Computed values

clean Cu(111) surface, Co atom (in C4CoO4; bonded to 4 C, and to 3 Cu of the surface; one of 2 alike) of reacted Co2(CO)8 (split into 2 × C4CoO4 (on Cu)), coverage 1.14 × 10¹⁴ cm⁻² by r2SCAN+rVV10 (remark: other products may be lower) -> shortest bond length Co-C 1.74 Å, longest bond length Co-C 1.82 Å, shortest bond length Co-Cu (to the surface) 2.55 Å, longest bond length Co-Cu (to the surface) 2.57 Å, height above the adsorbate-free surface's top heavy atom 2.2 Å
clean Ru(0001) surface, Co atom (bonded to 3 C and N, and to 2 Ru of the surface) of intact adsorbed Co(CO)3(NO), coverage 0.99 × 10¹⁴ cm⁻² by r2SCAN+rVV10 (remark: partly dissociated, with a bond stretched by over 18%) -> shortest bond length Co-C 1.75 Å, longest bond length Co-C 1.87 Å, bond length Co-N 1.96 Å, shortest bond length Co-Ru (to the surface) 2.47 Å, longest bond length Co-Ru (to the surface) 2.58 Å, height above the adsorbate-free surface's top heavy atom 2.1 Å